Within HISS, N on Si's site with added H near the interface of HfO2/SiO2 on Si0.75Ge0.25(001) strained to Si (2.7 Å inside Si0.75Ge0.25 from interface 1, the top Si0.75Ge0.25 (001) surface capped by SiO2) (remark: one site in one model; shallow levels aren't counted) is found to have a stable charge across the gap of Si0.75Ge0.25 of 0.00 e.